compound; system; functional; remark; product-state energy referenced to the isolated neutral passivated defect and gaseous H2O [eV]
As dangling bond with one As, one Ga and one In back-bond near the Al2O3/As-terminated In0.5Ga0.5As(001) interface; 1.3 Å into the In0.5Ga0.5As from interface 1, the upper As-terminated (001) face of In0.5Ga0.5As against Al2O3, total charge 0, reaction: As-H + H2O → As-OH + H2; r²SCAN+rVV10; "one path at one site in one model; an end point may not be fully relaxed; the path dips below its end; not checked against measurements"; -0.19